At the r2SCAN+rVV10 level, monoclinic F4Rh (P21/c) shows an average Bader charge of Rh of 2.01 e and an average Bader charge of F of -0.50 e.

At the r2SCAN+U level, rhombohedral Mg2MnO6W (R3) shows an average Bader charge of Mg of 1.76 e, an average Bader charge of Mn of 1.57 e, an average Bader charge of W of 3.19 e and an average Bader charge of O of -1.38 e.

According to r2SCAN, monoclinic Ge9Li4O20 (C2) has an average Bader charge of Li of 0.92 e, an average Bader charge of Ge of 2.52 e and an average Bader charge of O of -1.32 e.

According to r2SCAN, tetragonal AgLa6Pt (I4/mmm) has an average Bader charge of La of 0.54 e, an average Bader charge of Pt of -1.98 e and an average Bader charge of Ag of -1.28 e.

According to r2SCAN, rhombohedral Mn3PaSe6 (R3) has an average Bader charge of Mn of 1.21 e, an average Bader charge of Pa of 2.16 e and an average Bader charge of Se of -0.96 e.

According to r2SCAN, FePt3 (C2/m) has an average Bader charge of Fe of 0.90 e and an average Bader charge of Pt of -0.30 e.

At the r2SCAN+U level, Na2NiF5 (C2/c) shows an average Bader charge of Na of 0.91 e, an average Bader charge of Ni of 1.75 e and an average Bader charge of F of -0.71 e.

At the r2SCAN+rVV10 level, monoclinic BiBr4I (C2/c) shows an average Bader charge of Bi of 1.52 e, an average Bader charge of I of 0.20 e and an average Bader charge of Br of -0.43 e.

According to r2SCAN+U, monoclinic Ba2FeO5Sc (P21/m) has an average Bader charge of Ba of 1.55 e, an average Bader charge of Fe of 1.70 e, an average Bader charge of Sc of 2.08 e and an average Bader charge of O of -1.38 e.

At the r2SCAN level, monoclinic As2NaO6Tl (C2/c) shows an average Bader charge of Na of 0.91 e, an average Bader charge of Tl of 0.84 e, an average Bader charge of As of 2.76 e and an average Bader charge of O of -1.21 e.

According to r2SCAN, tetragonal Al4CuNi15 (P4/mmm) has an average Bader charge of Ni of -0.55 e, an average Bader charge of Cu of 0.04 e and an average Bader charge of Al of 2.06 e.

At the r2SCAN level, triclinic P2Sc5 (P-1) shows an average Bader charge of Sc of 0.94 e and an average Bader charge of P of -2.36 e.

At the r2SCAN level, hexagonal HfMn6Si6 (P6/mmm) shows an average Bader charge of Hf of 1.66 e, an average Bader charge of Mn of 0.14 e and an average Bader charge of Si of -0.42 e.

According to r2SCAN+rVV10, monoclinic PaS3 (P21/m) has an average Bader charge of Pa of 2.28 e and an average Bader charge of S of -0.76 e.

According to r2SCAN, tetragonal Li5Pt2Si (P-4m2) has an average Bader charge of Li of 0.84 e, an average Bader charge of Pt of -2.34 e and an average Bader charge of Si of 0.47 e.

At the r2SCAN level, tetragonal GaPt2Ta (P4/mmm) shows an average Bader charge of Pt of -1.00 e, an average Bader charge of Ta of 1.24 e and an average Bader charge of Ga of 0.76 e.

According to r2SCAN, cubic SSe7Zn8 (F-43m) has an average Bader charge of Zn of 0.85 e, an average Bader charge of Se of -0.83 e and an average Bader charge of S of -0.96 e.

At the r2SCAN level, orthorhombic Ca6Cu2Ga (Immm) shows an average Bader charge of Ca of 1.17 e, an average Bader charge of Cu of -1.74 e and an average Bader charge of Ga of -2.59 e.

At the r2SCAN level, hexagonal Ir2Mg3RuSn3 (P-62m) shows an average Bader charge of Mg of 1.61 e, an average Bader charge of Ru of -1.27 e, an average Bader charge of Ir of -1.92 e and an average Bader charge of Sn of 0.09 e.

At the r2SCAN level, trigonal In6IrSr2 (P-3m1) shows an average Bader charge of Sr of 1.32 e, an average Bader charge of Ir of -1.33 e and an average Bader charge of In of -0.22 e.

According to r2SCAN+rVV10, triclinic C13H22O4 (P-1) has an average Bader charge of C of 0.27 e, an average Bader charge of H of 0.05 e and an average Bader charge of O of -1.13 e.

According to r2SCAN, tetragonal CuGa4La2Ni3 (P-4m2) has an average Bader charge of La of 1.52 e, an average Bader charge of Ni of -0.65 e, an average Bader charge of Cu of -0.41 e and an average Bader charge of Ga of -0.17 e.

According to r2SCAN+rVV10, RbNaZrTe3 (C2/c) has an average Bader charge of Rb of 0.82 e, an average Bader charge of Na of 0.84 e, an average Bader charge of Zr of 1.79 e and an average Bader charge of Te of -1.15 e.

According to r2SCAN+rVV10, Na2H4TeO6 (C2/c) has an average Bader charge of Na of 0.89 e, an average Bader charge of H of 0.63 e, an average Bader charge of Te of 3.40 e and an average Bader charge of O of -1.28 e.